First-principles data

Within DFT (LDA), intermetallic NbIrPb (F-43m) (lattice parameters set to NbIrSn values) is found to have a calculated lowest direct band-gap energy E<sub>dir</sub> of 1.139 eV. Within DFT-HSE06, Mg<sub>2</sub>NF (R-3m) is found to have a calculated lowest direct band-gap energy E<sub>dir</sub> of 2.017 eV.